DFT results

r2SCAN+rVV10 run on 4H-SiC(0001) with one Si–OH bond at every outermost Si atom, band of the antisymmetric C-H stretch of CH3 bonded to N (the lower in wavenumber of 2 such; 7 modes per cell) at the reacting site after the step O-H* + Hf(NMe2)4 → O-Hf(NMe2)3* + HNMe2, A_cell = 1.0 nm² (remark: an idealized termination; the product may have lower forms) finished: harmonic wavenumber (intensity-weighted mean) = 2969 cm-1, anharmonic wavenumber (Morse estimate) = 2836 cm-1, harmonic wavenumber with D in place of H = 2198 cm-1
r2SCAN+rVV10 run on Al(111) (clean), band of the antisymmetric deformation of CH3 bonded to N (4 modes per cell) at the reacting site before the step SiMe3* → SiMe2* + Me* (earlier: SiMe3(NMe2) dissociates at its bond to NMe2), A_cell = 1.1 nm² (remark: such values missed their lab check in r2SCAN+rVV10) finished: harmonic wavenumber (intensity-weighted mean) = 1480 cm-1, harmonic wavenumber with D in place of H = 1068 cm-1
r2SCAN+rVV10 run on Mo(110) (clean), band of the bend of CH bonded to two C and three Mo (mixed with the bend of CH bonded to two C and two Mo; bend of CH bonded to two C, Mo and Pt; the highest in wavenumber of 4 such; 4 modes per cell) at the reacting site after the step Pt(MeCp)Me3 → Pt(MeCp)Me2* + Me*, A_cell = 1.1 nm² (remark: such values missed their lab check in r2SCAN+rVV10; other bonds also changed, which the equation doesn't show; the product may have lower forms) finished: harmonic wavenumber (intensity-weighted mean) = 1170 cm-1, harmonic wavenumber with D in place of H = 1008 cm-1
r2SCAN+rVV10 run on α-cristobalite SiO₂(101) surface with 4.9 single silanol groups per nm², band of the Si-O stretch of OH bonded to Si (mixed with the bend of OH bonded to Si; motion of the slab's own bonds; 8 modes per cell) at the reacting site before the step O-H* + HfCl4 → O-HfCl3* + HCl, A_cell = 1.6 nm² (remark: such values missed their lab check in r2SCAN+rVV10) finished: harmonic wavenumber (intensity-weighted mean) = 919 cm-1, harmonic wavenumber with D in place of H = 872 cm-1
DFT-r2SCAN run on alpha-quartz germanium dioxide (P3₁21, no. 152), complex formed by a missing oxygen atom and phosphorus at the germanium position, charge -1, C1 symmetry, local vibrational mode: the 4th highest of 7, in a phonon gap (remark: its lab check passed, but had no case like this) finished: harmonic wavenumber = 658 cm-1
rev-vdW-DF2 run on Ru(0001) (clean), band of the symmetric Ru-N stretch of N bonded to two C and two Ru (mixed with the motion of the slab's own bonds; one mode per cell) at the reacting site before the step SiMe3* → SiMe2* + Me* (earlier: SiMe3(NMe2) dissociates at its bond to NMe2), A_cell = 1.0 nm² (remark: such values missed their lab check in r2SCAN+rVV10) finished: harmonic wavenumber = 299 cm-1
rev-vdW-DF2 run on β-Si3N4(0001) with 6.0 NH2 and 6.0 NH per nm², band of the C-H stretch of CH3 bonded to N (one mode per cell) at the reacting site before the step N-Hf(NH2)(NEtMe)2* + NH3 → N-Hf(NH2)2(NEtMe)* + HNEtMe (earlier: Hf(NEtMe)4 binds at N-H and loses NEtMe as HNEtMe, then NH3 replaces the grafted group's NEtMe with NH2, releasing HNEtMe), 1.5 nm² cell (remark: such values missed their lab check in r2SCAN+rVV10) finished: harmonic wavenumber = 2997 cm-1
r2SCAN+rVV10 run on hydroxylated monoclinic HfO₂(-111) slab carrying 2.3 bridging and 2.3 terminal OH groups per square nanometer, band of the torsion of OH bonded to Hf (mixed with the Hf-O stretch of OH bonded to Hf; one mode per cell) at the reacting site before the step O-H* + GaEt3 → O-GaEt2* + C2H6, A_cell = 1.3 nm² (remark: such values missed their lab check in r2SCAN+rVV10) finished: harmonic wavenumber = 533 cm-1